Crystal & Space group & System & Method & Calculated band-gap energy [eV] & measured \\
\hline
alpha-quartz silicon(IV) oxide & P3₂21, No. 154 & biaxially strained by +1% in the (0001) plane & HSE06@PBE & 7.73 & unstrained SiO2 (α-quartz, P3121): band gap = 8.9 eV \\